Computed values

formula, space group, method, formation energy [eV per atom]
Rb3MoO4(OH), "C2, no. 5", r²SCAN, -2.00